- shorted capacitor of wurtzite Al0.67Sc0.33N (0001) on Pt(111) and under Zr-ended ZrN(111), 8 cation planes thick, ordered alloy with zigzag chains of the rarer cation, fcc Pt and rock-salt ZrN strained to fit the film, abrupt single-domain model, at the bottom electrode: PBEsol on r2SCAN+rVV10 geometries (remark: the same calculation in r2SCAN+rVV10 missed its lab check; a band edge may be pinned at the Fermi level; includes any change in the interface's bonding) ΔΦB for electrons (P away from electrode − P toward electrode) -0.55 eV
- Mg-for-Si substitution at one site 0.3 Å below the Si-terminated C49-TiSi₂(021) surface, axes a < c < b: rev-vdW-DF2 (remark: the real surface would probably be partly covered by its own adatoms) height of Mg relative to the top atomic plane of the clean surface 0.15 Å, shift of Mg from its lattice site 0.51 Å, distance between Mg and the closest Si atom 2.82 Å, distance between Mg and the closest Ti atom 2.91 Å, atoms-in-molecules (AIM) charge of magnesium 1.18 e, maximum atomic displacement d_max in the host 0.15 Å